A 2D slab of ordered InSe$_{0.5}$S$_{0.5}$ [P-3m1] (2 monolayers) was studied in PBE+D3(BJ), where its electron effective mass m* equals 0.17 m_0. TiSiO$_4$ (titanium orthosilicate) [Pmn2$_1$] was studied in DFT-PBEsol, where its electron effective mass m* equals 1.16 m_0. the cesium tin lead iodide Cs$_4$Sn$_3$PbI$_{12}$ [Im-3m] was studied in DFT-PBEsol, where its electron effective mass m* equals 0.08 m_0. Sn3GeSi8 [P1] was studied in DFT-PBE, where its electron effective mass m* equals 0.27 m_0.